Simulation summary

cubic VBaO3 by GGA-PBEsol -> c44 134.7 GPa, ν (Hill average) 0.238, polycrystalline longitudinal sound velocity 7.293 km s⁻¹, polycrystalline shear wave velocity 4.273 km s⁻¹, elastic-constant Debye temperature T_D 616.0 K
spinel In2CdO4 in Fd-3m, ε_biax = +1.6% in the (001) plane by GGA-PBE -> crystallographic density D_x 6.567 g/cc, mean NN distance 2.210 angstrom, minimum distance from O to its nearest neighbors 2.204 angstrom, longest O–neighbour distance in the first coordination sphere 2.245 angstrom, out-of-plane strain ε_⊥ for the (001) orientation -2.085 % [expt.: unstrained In2CdO4 (spinel, Fd-3m): density 6.92 g/cm³ (powder)]
Sc5GaN6 in C2/m by GGA-PBEsol -> theoretical lowest direct bandgap 1.068 eV
ordered Hg0.5Zn0.5S in P-6m2 by GGA-PBEsol -> unit cell dimension a 4.169 angstrom, c 5.957 angstrom, crystallographic density D_x 6.113 g/cc, mean NN distance 2.407 angstrom
PdPtGeSi in Pm by PET-OMat-S (machine-learned potential) -> polycrystalline shear modulus in the Voigt-Reuss-Hill approximation 50.00 GPa, Hill-averaged Young's modulus 134.4 GPa
TlAuTe2 in I-4m2, ε_biax = -0.75% in the (001) plane by GGA-PBEsol -> unit cell dimension a 3.724 angstrom, c 16.36 angstrom, crystallographic density D_x 9.608 g/cc, mean NN distance 2.862 angstrom, minimum distance from Au to its nearest neighbors 2.679 angstrom, longest Au–neighbour distance in the first coordination sphere 2.679 angstrom
NbV in Cmmm, +2.25% shear strain between [100] and [001] by GGA-PBEsol -> density of states N(E) averaged over approximately E_F ± 0.2 eV 1.496 states/eV per atom, Fermi-surface average of v_F 4.212 10⁵ m/s, strain energy per atom -0.272 meV/atom, shearing stress (τ) -0.030 GPa
ordered LuGa0.5Al0.5O3 in Cm by SevenNet-0 (machine-learned potential) -> bulk modulus K 120 GPa
Ga2In4P3Sb2As in Cm by PET-OMAD-S (machine-learned potential) -> E_form -0.16 eV atom⁻¹
CoPd2NiGe4 in Pm, -1.5% uniaxial strain along [001] by optB88-vdW -> theoretical E_gap 0.00 eV
CuAu-I-type MnPt by GGA-PBEsol (remark: doubtful: the run may have ended in a false, metastable or unconverged electronic or spin state) -> E_form -0.38 eV atom⁻¹
TlBPAs in R3m, ε_biax = -3% in the (11-20) plane by GGA-PBEsol -> unit cell dimension a 3.692 angstrom, c 18.89 angstrom, crystallographic density D_x 6.972 g/cc, mean NN distance 2.114 angstrom, minimum distance from As to its nearest neighbors 2.176 angstrom, longest As–neighbour distance in the first coordination sphere 2.275 angstrom
Ti2MoHfO8 in Cmmm by GGA-PBEsol -> net spin moment 0.17 Bohr magnetons per atom
Sr2BiTaO6 in R-3, +2% biaxial strain in the (0001) plane by HSE -> theoretical E_gap 3.31 eV
HfWS3Te in P3m1, at a pressure of 1 GPa by r2SCAN+D3(BJ) -> atomic volume 21.3 A^3/atom
Zn5CdO6 in Pmm2, ε_biax = +1.6% in the (001) plane by GGA-PBEsol -> directionally averaged hole effective mass (harmonic mean) 0.243 m_e